DFT (PBEsol) run on KU2Se6 (potassium uranium selenide) [Immm], Ta atom occupying a U lattice site, 25% Ta-doped finished: lattice constant a = 3.833 Å, unit-cell parameter b = 5.442 Å, lattice constant c = 21.69 Å, average distance from the dopant site to its 8 nearest neighbors = 2.719 Å, atomic volume change ΔΩ/Ω0 = -2.456 %
r2SCAN meta-GGA run on Ba3CrO5 [I4/mcm], neutral Ba vacancy (8-fold site), 36-atom cell finished: cell spin magnetic moment = 6 μ_B, largest local spin magnetic moment μ_spin = 1.372 μ_B